{"compound": "the gas-phase dissociative electron attachment e⁻ + SiClBr → SiCl + Br⁻", "method": "PBE0-D3(BJ)//ωB97X-D3(BJ)", "remark": "not checked against measurements", "thermochemical threshold at 0 K [eV]": 0.47}
{"compound": "InN", "space_group": "P63mc", "system": "inversion domain boundary of the type IDB* on (10-10)", "method": "PBEsol on r2SCAN geometries", "remark": "not checked against measurements", "planar fault energy [mJ/m²]": 207}
{"compound": "2H-molybdenum ditelluride", "system": "Si substitutional on Te", "method": "r2SCAN+rVV10 with HSE06 band edges", "remark": "a lower state may be missing", "acceptor ionization energy (0/1-) [eV]": 1.00, "trap depth E_c − E_t (0/1-) [eV]": 0.19}
{"compound": "4H-silicon carbide", "space_group": "P63mc, no. 186", "system": "N substitutional on C, 4H polytype, hexagonal (h) C site, charge +1, no free-carrier scattering, 1e20 defects/cm³, 300 K, relaxation-time approximation", "method": "PBEsol (partly with r2SCAN force constants) + T-matrix and Boltzmann transport", "remark": "the same calculation in r2SCAN missed its lab check on dopants that give free carriers; the defect's scattering is probably a little low", "phonon frequency at 50% thermal conductivity accumulation [THz]": 4.7, "mean free path below which phonons carry 50% of the heat [nm]": 1000}
{"compound": "the gas-phase dissociative ionization e⁻ + AuMe(N2) → AuMe⁺ + N2 + 2 e⁻", "method": "ωB97M-V//ωB97X-D3(BJ)", "remark": "not checked against measurements", "thermochemical threshold at 0 K [eV]": 9.80}
{"compound": "perovskite SrHfO3 with 2 Ca for Sr in 8 formula units", "system": "one quasi-random cell, stress-free", "method": "LDA", "remark": "not checked against measurements", "ΔE vs. 0.75 SrHfO3 (perovskite) + 0.25 CaHfO3 (perovskite) [meV per formula unit]": 37.8}
{"compound": "NH2⁻ formation from SnH3(NH2) by gas-phase DEA with loss of neutral SnH3", "method": "r2SCAN-D4//ωB97X-D3(BJ)", "remark": "not checked against measurements", "thermochemical threshold at 0 K [eV]": 2.37}
{"compound": "amorphous 1:1:4 indium-gallium-zinc oxide", "system": "O atom (bonded to 2 Ga and 1 Zn at 1.84 to 2.04 Å), defect-free, quenched sample 3", "method": "r2SCAN with semicore states", "remark": "such values missed their lab check; a learned potential made the glass", "C_Q(¹⁷O) [MHz]": 4.87}
{"compound": "GaAs", "space_group": "F-43m", "system": "perfect 60° dislocation, Burgers vector 1/2⟨110⟩, line along ⟨110⟩, glide plane (111), core structure: glide set, with a 5/7 ring and a single period, dipole array with cores 20 Å apart", "method": "r2SCAN", "remark": "not checked against measurements", "average dislocation core energy of the As-core and Ga-core dislocations, core cutoff radius b [eV/Å]": 0.302, "dislocation line energy (core + elastic), average of the As and Ga cores [eV/Å]": 0.955, "coefficient of ln(R/r_c) in the elastic energy per unit length [eV/Å]": 0.461, "excess volume per unit length, mean of the As and Ga cores [Å³/Å]": 1.5}
{"compound": "lone Au adatom on TiN(111) with O filling all the sites that the next N layer would occupy", "method": "transition-state theory on r2SCAN+rVV10", "remark": "this method missed its lab check on barriers; the adatom is metastable, as it's lower once it enters or rearranges the surface; an idealized termination; the prefactor is assumed, and may be tenfold off; only a scale, as the barrier is under 3 kT", "adatom hop rate per path along the easy diffusion direction at 100 °C [s⁻¹]": 6.5e+11, "adatom hop rate per path along the easy diffusion direction at 250 °C [s⁻¹]": 1.8e+12, "adatom hop rate per path along the easy diffusion direction at 400 °C [s⁻¹]": 3.5e+12}
{"compound": "boron nitride", "space_group": "F-43m, no. 216", "system": "interstitial H atom, charge 0, spin 1/2, about C3v symmetry, nucleus: B with 4 N at 1.54 to 1.57 Å, 2.23 Å from the atom with the most spin, mean of 3 alike", "method": "PBEsol on HSE06 geometries", "a_iso(¹¹B) [MHz]": 13.9, "b(¹¹B) (A∥ = a + 2b) [MHz]": -1.00, "¹¹B nuclear quadrupole coupling eQV_zz/h [MHz]": -0.22, "local spin population from Voronoi analysis [electrons]": 0.023}
{"compound": "rhombohedral lithium niobate", "space_group": "R3c, no. 161", "system": "interstitial Cu atom", "method": "r2SCAN", "remark": "the spin is unsure; a lower state may be missing; the guest may have taken a host atom's site", "m_loc(Cu), q = +2, PAW-sphere projection [Bohr magnetons]": 0.68}
{"compound": "the gas-phase dissociation Ge(SiH3)4⁻ → Ge(SiH3)3 + SiH3⁻", "method": "ωB97M-V//ωB97X-D3(BJ)", "remark": "not checked against measurements", "dissociation energy at 0 K [eV]": 1.75}
{"compound": "interstitial H in amorphous In-Ga-Zn oxide (In:Ga:Zn = 1:3:6)", "method": "HSE06 (relaxed in HSE06)", "remark": "a learned potential made the glass; not checked against measurements; leaves out levels buried in the valence band; some of its traps are shallow in r2SCAN, and may ionise in a larger cell", "standard deviation over sites of the filled Kohn-Sham defect level (charge -1, as a hydroxyl beside two trapped electrons) [eV]": 0.38}
{"compound": "tetragonal germanium dioxide", "system": "N substitutional on O, charge +2, spin 1/2, about C1 symmetry, nucleus: Ge with 5 O at 1.76 to 2.18 Å and 1 N at 1.86 Å, 1.86 Å from the atom with the most spin", "method": "PBEsol on HSE06 geometries", "remark": "this charge is never the stable one; the sign means little, as η is near 1", "⁷³Ge NQCC (eQV_zz/h) [MHz]": 32.4}
{"compound": "bare Ru(0001)", "system": "O atom (bonded to C and Si, and to Ru of the surface; one of 3 alike) of intact adsorbed Si(OEt)4, coverage 0.99 per nm²", "method": "r2SCAN ΔSCF on r2SCAN+rVV10 geometries", "remark": "not checked against measurements; the hole is probably overscreened in this small cell", "core-level O 1s binding-energy shift (relative to O bonded to C and Si in gaseous Si(OEt)4, after adding the adsorbate-free surface's work function) [eV]": 0.68, "final-state (screening) part of the O 1s shift (relative to O bonded to C and Si in gaseous Si(OEt)4, after adding the adsorbate-free surface's work function) [eV]": -2.41}
{"compound": "the gas-phase dissociative ionization e⁻ + SiBr3I → SiBr2I⁺ + Br + 2 e⁻", "method": "B2GP-PLYP-D3(BJ)//ωB97X-D3(BJ)", "remark": "not checked against measurements", "thermochemical threshold at 0 K [eV]": 11.07}
{"compound": "the gas-phase reaction Al(CH3CH(CH2)CH3)2(CH2CHCH2) → Al(CH3CH(CH2)CH3)(CH2CHCH2) + CH3CH(CH2)CH3", "method": "a collision-limit estimate on r2SCAN-D4//PBE0-D3(BJ) with Lindemann falloff", "remark": "not checked against measurements", "upper bound on the rate constant as log10(k/s⁻¹), 300 °C, 100 Pa N2": -4.6}
{"compound": "Si(001)-(2×1):H surface (termination intact outside the sites involved)", "system": "band of the antisymmetric Si-H stretch of SiH3 bonded to Ge (2 modes per cell) at the reacting site after the step SiH4(g) → SiH3* + H* (at the two atoms of one dimer (bare Ge and bare Ge)), 2.4 nm² cell", "method": "rev-vdW-DF2", "remark": "not checked against measurements; the product may have lower forms", "IR intensity per cell with the field normal to the surface [km/mol]": 6.1}
{"compound": "clean monoclinic HfO2(001) surface", "system": "surface O atom (bonded to H and 2 Hf; donating an H bond to O; level with the adsorbate-free surface's top heavy atom) beside reacted acetylacetone (enol) (split into C5H7O2 (on Hf) and H (on O)), coverage 0.95 per nm²", "method": "r2SCAN+rVV10", "remark": "the surface is metastable, as it has a lower form; other products may be lower", "O–H bond length [Å]": 0.98, "shortest O–Hf bond [Å]": 2.07, "longest O–Hf bond [Å]": 2.21, "H···O distance as donor D in D–H···O [Å]": 1.76}
{"compound": "Sr-doped m-HfO2 (P21/c), 3.12 cat% Sr, with 1.56% compensating O vacancies", "system": "clamped to the polar phase's (111) plane at -2% biaxial strain, in its own lowest orientation, one quasi-random Hf31SrO63 cell", "method": "r2SCAN+rVV10", "remark": "the monoclinic phase is strongly distorted", "average QTAIM atomic charge of Sr [e]": 1.59, "average QTAIM atomic charge of Hf [e]": 2.72, "average QTAIM atomic charge of O [e]": -1.36}
{"compound": "gaseous BCl(NH3)", "system": "name: amminechloroboron", "method": "r2SCAN-D4//ωB97X-D3(BJ)", "remark": "not checked against measurements", "vertical ionization energy [eV]": 6.92, "AIE [eV]": 6.28}
{"compound": "nickel disilicide", "space_group": "Fm-3m, no. 225", "system": "free-standing (111) nanofilm (thickness 0.62 nm), 6 atomic layers, both faces Si-terminated and cut 0.78 Å above the next Ni layer, with 8 Cl atoms/nm² adsorbed in an ordered layer on the top face", "method": "RPBE on rescaled r2SCAN geometries", "N(E_F) per atom of the conductor [states/(eV atom)]": 0.527}
{"compound": "dissociation of adsorbed cyclo[C(CH3)CH2CH2CH2CH2CH] into cyclo[C(CH3)CH2CH2CH2CHCH]* and H* on Mo(110)", "method": "harmonic transition-state theory on RPBE//rev-vdW-DF2", "lg(k_rev/s⁻¹) at 300 °C, site-normalised, unit coverages": 7.7, "log10 of the reaction probability per incident gas molecule at 300 °C": -7.4}